First-principles data

InGeTe$_{3}$ (P-31m) was studied in HSE06, where its calculated least direct gap equals 1.28 eV and its calculated band gap with spin-orbit coupling equals 0.88 eV. Within r2SCAN, the CoPd$_{2}$(0 0 1) surface (Immm) is found to have a work function of 4.5 eV. BaCaFeN2 (C2/m) was studied in r2SCAN (remark: without scattering by spins), where its lattice thermal conductivity along a at 300 K by the Boltzmann equation in r2SCAN equals 7.49 W/(m K), its lattice thermal conductivity along b at 300 K by the Boltzmann equation in r2SCAN equals 6.32 W/(m K), its lattice thermal conductivity along c at 300 K by the Boltzmann equation in r2SCAN equals 5.67 W/(m K), its mean lattice thermal conductivity with one isotope of each element at 300 K by the Boltzmann equation in r2SCAN equals 6.24 W/(m K) and its lattice thermal conductivity in its best direction at 300 K by the Boltzmann equation in r2SCAN equals 7.52 W/(m K). Within AMSET (on r²SCAN's bands), AuAsS (Pca2$_{1}$) (wavelength: 630, thickness: 600, diameter: 10, bias: 0.5, gap: HSE06, bands: semilocal, shift: 0.85) (remark: with an input set by hand) is found to have a mobility of electrons in the photodiode of 292.5 cm²/(V s) and a mobility of holes in the photodiode of 106.6 cm²/(V s). Within r2SCAN, Ti$_{9}$GeO$_{20}$ (C2/m) is found to have a formation energy of -3.2 eV/atom. Th$_{2}$CuC$_{2}$ (I4/mmm) was studied in phonons alone in r²SCAN, at 300 K, where its mean free path of electrons at 300 K in r2SCAN equals 6.2 nm. Within perturbation theory (r²SCAN), pyrite-type MgSe$_{2}$ (temperature: 600, bands: hse06, carriers: holes, doping: 19) is found to have an electronic permittivity, as AMSET was given it of 6.5. Sc$_{4}$GeTe$_{3}$ (Cmmm) was studied in r2SCAN, where its density equals 5.39 g/cm³, its energy above competing phases equals 15 meV/atom, its cohesive energy equals 4.62 eV/atom and its states at Fermi level equals 0.49 per eV per atom.